Calculated properties

Mo(CH3)Cl(a) → MoCl(a) + CH3(a) on the molybdenum (110) surface by optB88-vdW//rev-vdW-DF2 (remark: this method puts whole depositions too far uphill) -> reaction energy E_rxn, non-interacting separate adsorbates 0.12 eV
tetragonal (P42/nmc) HfO2 with Nd on 6.25% of the cation sites and compensating vacancies on 1.56% of the O sites, clamped to the polar phase's (111) plane at -2% biaxial strain, in its own lowest orientation, one quasi-random Hf30Nd2O63 cell by r2SCAN (remark: the same calculation in r2SCAN+rVV10 missed its lab check; the tetragonal cell is distorted, and is tetragonal only on average; linear only in small fields) -> ⟨ε^S⟩, static relative permittivity 40.6, static permittivity normal to the film at fixed strain, with its fourfold axis at about 55° to the film's normal 55.6, smallest principal component of the clamped static dielectric tensor 23.6, second-largest principal static permittivity at constant strain 31.5, largest principal static relative permittivity ε^S 66.7
gaseous tris(dimethylamido)bismuth (Bi(NMe2)3), C atom (bonded to 3 H and N; one of 6 alike), isolated molecule by r2SCAN on r2SCAN+rVV10 geometries -> Bader charge on C in the ground state 0.51 e, final-state Bader charge of C, including the core-hole charge -0.74 e, spread of initial-state C 1s binding-energy shifts over like sites (maximum minus minimum) 0.27 eV
WO3 [No. 14], tantalum interstitial by r2SCAN -> minimum Ta–O interatomic distance in charge state +5 1.95 Å
Cl-covered α-cristobalite SiO2(101) (Cl coverage 4.9 nm⁻²), HfCl4 adsorbed, supercell area 1.63 nm², p_gas = 10 Pa by transition-state theory on ωB97M-V//r2SCAN+rVV10 (remark: not checked against measurements) -> log10(equilibrium coverage) of the molecularly adsorbed species at 250 °C, as a fraction of sites and with reactions neglected -9.2
the aqueous cleavage of the Si-O bond of Si(OH)2-O in the ring Si(OH)2O(SiH2O)4 (a cluster model of SiO2) by HF2⁻, 3 further explicit waters, etchant at 1 mol/L, associative path by ωB97M-V/C-PCM//B3LYP-D4 (remark: this method missed its lab check) -> ΔG‡ at 25 °C (maximum rise in G from the reactants or any prior minimum) 49.1 kJ mol⁻¹, lg(k/s⁻¹) per bond from Eyring theory at 25 °C and c(etchant) = 1 mol/L 4.2
reaction TiCpCl* → Ti(Cp)* + Cl* on N/Ti-terminated TiN(100) by RPBE//rev-vdW-DF2 (remark: this method puts whole depositions too far uphill) -> reaction energy E_rxn, non-interacting separate adsorbates 0.75 eV
the reaction HCOOH* → COOH* + H* on Rh(111) precovered with 6.0 CO per nm², 1.01 nm² cell by rev-vdW-DF2 (remark: this method missed its lab check on clean surfaces' barriers; any barrier to entering the layer is left out) -> Ea,app (from the gas-phase reactant) -0.45 eV